Compound & Functional & Result \\
\hline
one Pt dopant at a first-layer Cu lattice site of the Cu(111) slab & rev-vdW-DF2 & height of Pt above the clean surface's top atoms 0.04 Å; displacement of Pt from the lattice site 0.04 Å; distance from Pt to the nearest Cu 2.57 Å; Bader charge of Pt -0.61 e; largest displacement of a host atom 0.04 Å \\
Pt in place of one W atom 3.1 Å below the Si-terminated tetragonal WSi2(112) surface & rev-vdW-DF2 & height of Pt above the clean surface's top atoms -3.26 Å; displacement of Pt from the lattice site 0.12 Å; distance from Pt to the nearest Si 2.57 Å; distance from Pt to the nearest W 3.13 Å; Bader charge of Pt -1.14 e; largest displacement of a host atom 0.26 Å \\
Pt in place of one Ir atom 4.6 Å below the stepped Ir(211) surface & rev-vdW-DF2 & height of Pt above the clean surface's top atoms -4.59 Å; displacement of Pt from the lattice site 0.01 Å; distance from Pt to the nearest Ir 2.73 Å; Bader charge of Pt -0.15 e; largest displacement of a host atom 0.02 Å \\
one platinum atom incorporated on the aluminum sublattice of RuAl at 2.1 Å below the Al/Ru-terminated (110) face & rev-vdW-DF2 & height of Pt above the clean surface's top atoms -2.04 Å; displacement of Pt from the lattice site 0.08 Å; distance from Pt to the nearest Ru 2.62 Å; distance from Pt to the nearest Al 2.89 Å; Bader charge of Pt -0.62 e; largest displacement of a host atom 0.14 Å \\